hybrid DFT (HSE06) gives BiP9 (space group #11) a calculated least direct gap of 1.75 eV and a calculated band gap with spin-orbit coupling of 1.71 eV.
DFT (r2SCAN) predicts that Pd3AuS4 (space group Cmmm) has a net moment of 0.0 μB/atom.
DFT (r2SCAN) predicts that Ba2Nb2O5N (space group I4/mmm) has an energy of formation of -2.8 eV/atom.
DFT-PBEsol predicts that V48Ga15BC16 (space group #25) (compare: mixture) has a band gap in PBEsol of 0.00 eV.